Mg5SSe4 (I4/mmm) (-1.5% biaxial strain in the (001) plane) was studied in BEEF-vdW, where its computed band gap equals 2.0 eV.
Within hybrid DFT (HSE06), ordered ZnS₀.₅Te₀.₅ (#160) is found to have a computed smallest direct gap of 1.214 eV.
Within DFT (r2SCAN), Be₂Zn₄S₅Se (#156) is found to have a formation energy of -1.0 eV/atom.
Cd2OS (P3m1) was studied in SevenNet-l3i5 (machine-learned potential), where its volume equals 21 Å³/atom.
LaMg (#63) (same cell size and shape as LaIn) was studied in SG4, where its lowest optical phonon at the zone centre (negative if imaginary) equals 49.11 cm⁻¹.
Within DFT (PBEsol), Co₅As (#65) is found to have a density of states within about 0.2 eV of the Fermi level of 1.013 states/eV per atom, a spin polarisation near the Fermi level of -36.88 %, a shear modulus (Hill average) of 91.61 GPa, a Young's modulus (Hill average) of 241.0 GPa, a largest spin moment on one atom of 1.448 μB and a Poisson's ratio (Hill average) of 0.316.
Within hybrid DFT (HSE06), TiAlRu₂ (#12) is found to have a volume of 14 Å³/atom.
Within MACE-MPA-0 (machine-learned potential), ordered HgSe₀.₇₅Te₀.₂₅ (#8) (remark: without LO-TO splitting) is found to have a highest zone-center phonon of 146 cm-1.